| Compound | Symmetry | Theory | Distance to the next valence band [eV] |
|---|---|---|---|
| K3Sm2SbTe6 | C2/m | r2SCAN+rVV10 | 0.08 |
| TlIn2NpO8 | Cmmm | r2SCAN | 0.07 |
| CsCaVS4 | P2_1/m, monoclinic | r2SCAN+rVV10 | 0.02 |
| CsNaTiSe3 | Cmcm, orthorhombic | r2SCAN+rVV10 | 0.04 |
| Y2O3 (yttria) | R-3c, rhombohedral | r2SCAN | 0.00 |
| NaSmTe2 | R-3m | r2SCAN+rVV10 | 0.00 |
| Cs5AsSe4F2 | Amm2, orthorhombic | r2SCAN+rVV10 | 0.05 |
| C22H22N2O6 | P-1, triclinic | r2SCAN+rVV10 | 0.23 |
| K10O3I4 | I4/mmm | r2SCAN+rVV10 | 0.00 |
| BaV2SiO8 | C2/m | r2SCAN | 0.29 |
| CsInAl2Br8 | R-3 | r2SCAN+rVV10 | 0.86 |
| CdSO4·H2O | P2_1/c, monoclinic | r2SCAN | 0.07 |
| K2MgSnO4 | I-4 | r2SCAN | 0.00 |
| Na2Zn(PO4)(OH) | P2_1/c, monoclinic | r2SCAN | 0.00 |
| ordered Ga0.5Al0.5P | R3m, rhombohedral | r2SCAN | 0.00 |
| C10H18BaN2O18 | C2/m, monoclinic | r2SCAN+rVV10 | 0.02 |
| Ac2CrO6 | C2/c | r2SCAN | 0.00 |
| KTaCl6 (potassium hexachlorotantalate(V)) | C2/c, monoclinic | r2SCAN+rVV10 | 0.00 |
| FrRbSeO3 | P-3m1, trigonal | r2SCAN | 0.00 |
| CsTlSc2S4 | P-6m2, hexagonal | r2SCAN | 0.45 |
| Ba3In2WO9 | Immm | r2SCAN | 0.22 |
| LiBaMg2AlSi3O10F2 | P1, triclinic | r2SCAN | 0.04 |
| K5GaSn2 | P2_1/m, monoclinic | r2SCAN | 0.00 |
| C5H2Cl3N | P2_1/c, monoclinic | r2SCAN+rVV10 | 0.00 |
| Na4PmTb3S8 | R-3m, rhombohedral | r2SCAN | 0.00 |
| Hf3N4 (hafnium(IV) nitride) | R-3m, rhombohedral | r2SCAN | 1.21 |
| BiCd2SbO6 | R3, rhombohedral | r2SCAN | 0.84 |
| Ge2S5 | P-1 | r2SCAN+rVV10 | 0.08 |
| NbAsO4 | Pnna, orthorhombic | r2SCAN | 0.00 |
| AgPdSbO4 | Imma, orthorhombic | r2SCAN | 0.41 |
| SrZnAsH | P4/nmm, tetragonal | r2SCAN | 0.00 |
| K2H2P2O6·H2O | P2_1/c, monoclinic | r2SCAN | 0.00 |